Computed values

At the DFT-PBEsol level, the band of the antisymmetric C-H stretch of CH3 bonded to C (4 modes per cell) at the reacting site after the step O-H* + Ru(EtCp)(dmpd) → O-Ru(dmpd)* + EtCpH (dmpd = 2,4-dimethylpentadienyl) on (101) surface of α-cristobalite SiO2 with 4.9 Q³ silanols/nm² (computational cell 1.6 nm² in area) (remark: the product may have lower forms) shows a d_avg of the bonds involved in the stretching mode of 1.103 angstrom.
At the rev-vdW-DF2 level, the band of the antisymmetric Si-N stretch of NH bonded to two Si (2 modes per cell) at the reacting site after the step N-H* + HfI4 → N-HfI3* + HI on (0001)-oriented β-Si3N4 with 6.0 NH2 and 6.0 NH surface species per nm² (computational cell 1.5 nm² in area) (remark: the product may have lower forms) shows a d_avg of the bonds involved in the stretching mode of 1.716 angstrom.
At the rev-vdW-DF2 level, the band of the antisymmetric N-C stretch of CH3 bonded to N (mixed with the rock of CH3 bonded to N; one mode per cell) at the reacting site before the step NMe2* + H* → HNMe2 (earlier: HNMe2 dissociates at a bond to H) on adsorbate-free Ru(0001) (computational cell 1.0 nm² in area) shows a d_avg of the bonds involved in the stretching mode of 1.468 angstrom.